Calculated properties

Compound & Symmetry & Theory & Remark & E_f [eV/atom] & observed \\
\hline
CsRb3TeSSe4 & Cm & MS0 & - & -0.9 & - \\
LaLuRh5B4 & #42 & PBEsol & - & -0.7 & - \\
ordered FrNa0.75Li0.25Te & #121 & PET-MAD-S 1.6 (machine-learned potential) & - & -1.2 & - \\
ZrNi2 & #227 & r2SCAN+rVV10 & doubtful: it includes the strain energy of another functional's geometry & -0.4 & - \\
IrBiSe & #14 & BEEF-vdW & doubtful: it includes the strain energy of another functional's geometry & -0.2 & - \\
BeCdZnTe3 & #156 & mBEEF & doubtful: it includes the strain energy of another functional's geometry & -0.5 & - \\
ordered In0.125Ga0.375Al0.5Sb & #5 & HSE06 & - & -0.3 & - \\
AgSnBi & I4mm & BLYP & doubtful: it includes the strain energy of another functional's geometry & 0.2 & - \\
Sc2As & P4/nmm & r²SCAN & - & -1.1 & - \\
Na3SbO4 & #91 & SevenNet-0 (machine-learned potential) & - & -1.7 & Na3SbO4 (phase not stated): formation enthalpy -346.4 kcal/mol \\
Nb2Co2GaSb & #122 & LDA & doubtful: it includes the strain energy of another functional's geometry & -0.5 & - \\
Cu6Zn & R-3 & vdW-DF3-opt2 & doubtful: it includes the strain energy of another functional's geometry & 0.0 & - \\